Ba2SrV2O8 (0001) [R3m, #160] by r2SCAN => E_ads(H) on an anion 1.03 eV
Gd2TiO5 [Pnma], (010) surface, on: anion by r2SCAN+U => E_ads(H) on an anion 0.63 eV
Magnéli phase V3O5 (001) [P2/c, #13] by r2SCAN+U => E_ads(H) on an anion -0.66 eV
V3O7 (100) [C2/c, #15], on: anion, u: V 2 by r2SCAN+U with 2 eV on V => E_ads(H) on an anion -1.40 eV
NaV2O4 (010) [Pmmn, #59] by r2SCAN+U => E_ads(H) on an anion -0.06 eV
O3-NaVO2 (10-1) by r2SCAN+U => E_ads(H) on an anion 0.60 eV
La10Bi8O27 (012) [P1, #1] by r2SCAN => E_ads(H) on an anion -0.26 eV
Rb2VO3 [Cmce], (010) surface, on: anion by r2SCAN+U => E_ads(H) on an anion 0.71 eV
Ba5Ta4O15 [P-3m1], (0001) surface by r2SCAN => E_ads(H) on an anion 0.97 eV
NiV2O6 (100) [C2/m, #12], on: anion by r2SCAN+U => E_ads(H) on an anion -0.82 eV
Sr2Ti6O13 [C2/m], (20-1) surface by r2SCAN+U => E_ads(H) on an anion 0.17 eV
Ba4CoNbO8 (010) [Cmmm, #65] by r2SCAN => E_ads(H) on an anion -1.06 eV
FeV2O6 (010) [P-1, #2], on: anion by r2SCAN+U => E_ads(H) on an anion -0.82 eV
Mg2VO3 [P-3m1], (10-12) surface, on: anion, u: V 0 by r2SCAN+U with 0 eV on V => E_ads(H) on an anion 1.74 eV
LiFeTiO4 (110) [Imma, #74] by r2SCAN+U => E_ads(H) on an anion -1.07 eV